Simulation summary

[r2SCAN + spin-orbit coupling] dizirconium silicide in I4/mcm, no. 140 (remark: not checked against measurements): a-axis ρ₀λ figure of merit in the constant-mean-free-path approximation = 28.6 ×10⁻¹⁶ Ω m², c-axis ρ₀λ figure of merit in the constant-mean-free-path approximation = 11.8 ×10⁻¹⁶ Ω m², orientation-averaged ρ₀λ figure of merit in the constant-mean-free-path approximation = 19.4 ×10⁻¹⁶ Ω m²
[HSE06] Al12 Mo1 in Im-3, no. 204, structure optimized with r2SCAN: ρ₀λ product (constant mean free path approximation) = 23.0 ×10⁻¹⁶ Ω m²
[PBEsol] rock-salt LaSb in Fm-3m, r2SCAN structure (remark: without dispersion, so weakly bound layers or chains may lie too far apart): ρ₀λ product (constant mean free path approximation) = 119 ×10⁻¹⁶ Ω m²
[r2SCAN + spin-orbit coupling] Au1 Na2 in I4/mcm, no. 140, structure optimized with r2SCAN: a-axis ρ₀λ figure of merit in the constant-mean-free-path approximation = 25.9 ×10⁻¹⁶ Ω m², c-axis ρ₀λ figure of merit in the constant-mean-free-path approximation = 8.99 ×10⁻¹⁶ Ω m², constant-mean-free-path ρλ (harmonic mean over the three principal axes) = 15.9 ×10⁻¹⁶ Ω m²